crystal & method & remark & n-type Schottky barrier [eV] & p-type Schottky barrier [eV] & expt. \\
\hline
P63/mmc MnSb(10-10) on Fm-3m MgO(100) & r²SCAN+rVV10 with HSE06 band edges & this method failed a lab check: a barrier's change between two metals on one substrate & 4.64 & 2.05 & - \\
YNi2(100)/AlN(10-10) contact & r²SCAN+rVV10 with HSE06 band edges & this method failed a lab check: a barrier's change between two metals on one substrate & 2.40 & 3.25 & - \\
Pt(111)/Ta2O5(100) contact & r²SCAN+rVV10 with HSE06 band edges & this method failed a lab check: a barrier's change between two metals on one substrate & 1.20 & 3.49 & Pt on Ta2O5: Schottky barrier for electrons 0.7 eV (film, in Pt/Ta2O5/HfO2-x/Ti memristor stack) \\
Ti(0001)/rhombohedral InSe(0001) contact & r²SCAN+rVV10 with HSE06 band edges & this method failed a lab check: a barrier's change between two metals on one substrate & 0.823 & 0.301 & - \\